Computed values

Compound; Symmetry; Case; Theory; Eb of one added H atom [eV]; Relaxation volume Ω_rel of an interstitial hydrogen atom [Å3]; Change in total cell magnetisation on addition of one hydrogen atom [Bohr magnetons]
Zr5Ir3N; P63/mcm, No. 193; interstitial hydrogen atom (H_i); r2SCAN meta-GGA; 0.16; 3.1; 0.00